Simulation summary

formula	system	theory	remark	lower limit of log10 of the uptake rate on oxidised Ru over that on SiO2 (250 °C)	upper limit of log10 of the uptake rate on oxidised Ru over that on SiO2 (250 °C)
disordered RuO2 layer on Ru(0001), with 3.8 OH per nm² (a model of ruthenium's native oxide) versus amorphous SiO2 with 4.1 OH per nm²	initial uptake of MoCl5 after the inhibitor (dimethylamino)trimethylsilane (100 Pa; a full layer wherever it stays), P$_{prec}$ = 10 Pa	transition-state theory on r²SCAN+rVV10 (no better than guessing on published processes)	this method missed its lab check on sticking probabilities; first steps on ideal surfaces, not a film's selectivity; one patch of a glass that a learned potential made; the limits are for a further step that takes 1 s or no time; the slab has a lower form; this approach missed its lab check on selectivity; uptake on oxidised Ru may be too low	2.2	8.9